First-principles data

When C18H20MnN4O6S2 (P-1) is calculated with r2SCAN+rVV10, the fully spin-polarised energy range at the top of the valence band is 1.55 eV and the energy of the other spin channel's band edge above the conduction band minimum is 0.04 eV.
We ran r2SCAN+rVV10 on C26H22CuN4O10 (P-1) and found that its fully spin-polarised energy range at the top of the valence band is 0.28 eV and its energy of the other spin channel's band edge above the conduction band minimum is 0.00 eV.
We ran r²SCAN on the palladium uranium sulfide Pd2US4 (I41/a) and found that its fully spin-polarised energy range at the top of the valence band is 0.46 eV and its energy of the other spin channel's band edge above the conduction band minimum is 0.02 eV.
We ran r2SCAN+U on Rb2KCeF6 (P21/c) and found that its fully spin-polarised energy range at the top of the valence band is 4.70 eV and its energy of the other spin channel's band edge above the conduction band minimum is 0.03 eV.
We ran r2SCAN+U on the manganese iron molybdenum oxide Mn2FeMoO6 (P1) and found that its fully spin-polarised energy range at the top of the valence band is 0.47 eV and its energy of the other spin channel's band edge above the conduction band minimum is 0.87 eV.
We ran r2SCAN+U on Mn2NaAsO6 (R3) and found that its fully spin-polarised energy range at the top of the valence band is 1.70 eV and its energy of the other spin channel's band edge above the conduction band minimum is 0.67 eV.
We ran r²SCAN on Cm3AsS5Cl2 (Cc) and found that its fully spin-polarised energy range at the top of the valence band is 0.16 eV and its energy of the other spin channel's band edge above the conduction band minimum is 0.01 eV.
We ran r2SCAN+U on the rubidium zinc neptunium oxide Rb2ZnNp3O12 (C2/m) and found that its fully spin-polarised energy range at the top of the valence band is 0.08 eV and its energy of the other spin channel's band edge above the conduction band minimum is 0.01 eV.
When V(PO4)F (P-1) is calculated with r2SCAN+U, the fully spin-polarised energy range at the top of the valence band is 0.85 eV and the energy of the other spin channel's band edge above the conduction band minimum is 0.87 eV.
When europium thioaluminate (Cccm) is calculated with r²SCAN, the fully spin-polarised energy range at the top of the valence band is 2.77 eV and the energy of the other spin channel's band edge above the conduction band minimum is 0.40 eV.
When GdRb3P2S8 (P21) is calculated with r2SCAN+rVV10, the fully spin-polarised energy range at the top of the valence band is 0.03 eV and the energy of the other spin channel's band edge above the conduction band minimum is 0.17 eV.
When the lithium magnesium iron fluoride Li2MgFeF6 (P1) is calculated with r2SCAN+U, the fully spin-polarised energy range at the top of the valence band is 1.91 eV and the energy of the other spin channel's band edge above the conduction band minimum is 0.27 eV.
When the titanium vanadium oxide Ti2V2O7 (P1) is calculated with r2SCAN+U, the fully spin-polarised energy range at the top of the valence band is 2.81 eV and the energy of the other spin channel's band edge above the conduction band minimum is 0.07 eV.
We ran r2SCAN+U on the francium sodium cerium bromide Fr2NaCeBr6 (Fm-3m) and found that its fully spin-polarised energy range at the top of the valence band is 1.45 eV and its energy of the other spin channel's band edge above the conduction band minimum is 0.88 eV.
When the magnesium nickel oxide MgNi2O4 (Cm) is calculated with r2SCAN+U, the fully spin-polarised energy range at the top of the valence band is 1.11 eV and the energy of the other spin channel's band edge above the conduction band minimum is 0.31 eV.
We ran r²SCAN on the cesium rhenium fluoride CsReF6 (R-3) and found that its fully spin-polarised energy range at the top of the valence band is 3.49 eV and its energy of the other spin channel's band edge above the conduction band minimum is 0.81 eV.
We ran r2SCAN+U on the lithium strontium neptunium fluoride Li2SrNpF8 (C2) and found that its fully spin-polarised energy range at the top of the valence band is 2.07 eV and its energy of the other spin channel's band edge above the conduction band minimum is 0.88 eV.
When copper metaborate CuB2O4 is calculated with r²SCAN, the fully spin-polarised energy range at the top of the valence band is 0.34 eV and the energy of the other spin channel's band edge above the conduction band minimum is 0.01 eV.
When the cesium actinium plutonium oxide Cs2AcPu2O7 (I4/mmm) is calculated with r2SCAN+U, the fully spin-polarised energy range at the top of the valence band is 1.33 eV and the energy of the other spin channel's band edge above the conduction band minimum is 1.64 eV.
When AmP2O7 (Pca21) is calculated with r²SCAN, the fully spin-polarised energy range at the top of the valence band is 0.58 eV and the energy of the other spin channel's band edge above the conduction band minimum is 2.05 eV.
We ran r2SCAN+U on NiV5P6O24 (P1) and found that its fully spin-polarised energy range at the top of the valence band is 0.99 eV and its energy of the other spin channel's band edge above the conduction band minimum is 0.23 eV.
We ran r²SCAN on the barium technetium fluoride Ba2TcF8 (C2/m) and found that its fully spin-polarised energy range at the top of the valence band is 1.63 eV and its energy of the other spin channel's band edge above the conduction band minimum is 1.14 eV.
When K4MnRu4(CO3)8·8H2O (P-1) is calculated with r2SCAN+U+rVV10, the fully spin-polarised energy range at the top of the valence band is 0.25 eV and the energy of the other spin channel's band edge above the conduction band minimum is 1.81 eV.
We ran r2SCAN+U on the gallium chromium vanadium oxide Ga2CrVO6 (R3) and found that its fully spin-polarised energy range at the top of the valence band is 2.15 eV and its energy of the other spin channel's band edge above the conduction band minimum is 1.08 eV.
We ran r2SCAN+U on the cesium manganese oxide CsMn4O8 (C2/m) and found that its fully spin-polarised energy range at the top of the valence band is 1.71 eV and its energy of the other spin channel's band edge above the conduction band minimum is 0.33 eV.
We ran r2SCAN+rVV10 on C24H36CoN2O8 (P1) and found that its fully spin-polarised energy range at the top of the valence band is 0.08 eV and its energy of the other spin channel's band edge above the conduction band minimum is 1.38 eV.
We ran r2SCAN+U+rVV10 on the silver vanadium iodide AgVI3 (R-3) and found that its fully spin-polarised energy range at the top of the valence band is 0.64 eV and its energy of the other spin channel's band edge above the conduction band minimum is 0.07 eV.
When the radium copper chloride Ra2CuCl6 (P21/c) is calculated with r2SCAN+U+rVV10, the fully spin-polarised energy range at the top of the valence band is 0.05 eV and the energy of the other spin channel's band edge above the conduction band minimum is 3.79 eV.
When V2O3F (Amm2) is calculated with r2SCAN+U, the fully spin-polarised energy range at the top of the valence band is 1.84 eV and the energy of the other spin channel's band edge above the conduction band minimum is 1.24 eV.
When KWO8P2 (P21/c) is calculated with r2SCAN+U, the fully spin-polarised energy range at the top of the valence band is 1.88 eV and the energy of the other spin channel's band edge above the conduction band minimum is 0.45 eV.
We ran r2SCAN+U on the gadolinium molybdenum oxide Gd2Mo2O7 (I41/a) and found that its fully spin-polarised energy range at the top of the valence band is 2.10 eV and its energy of the other spin channel's band edge above the conduction band minimum is 1.30 eV.
We ran r2SCAN+U on the silver molybdenum fluoride AgMoF6 (P-1) and found that its fully spin-polarised energy range at the top of the valence band is 0.49 eV and its energy of the other spin channel's band edge above the conduction band minimum is 0.59 eV.